compound  space group  method  remark  ΔE_mix vs. C2/m CdSn5Te6 and C2/m CdSn5S6 [meV per atom]
CdS4Sn5Te2  C2/m  DFT (r2SCAN)  doubtful: the cell and its end members may not have kept one structure  40.89